Simulation summary

1. NdPS (Pnma), at 600 K: r²SCAN median v_g of heat-carrying phonons along the κ_max direction 2.0 km s⁻¹, median heat-carrier lifetime in the most thermally conductive direction 5.6 ps
2. YZrO3 (C2): r²SCAN frequency of the strongest IR mode 318 1/cm, IR intensity of the most intense mode 582 km/mol, total infrared absorption intensity 5756 km/mol, max. polar LO freq. 631 1/cm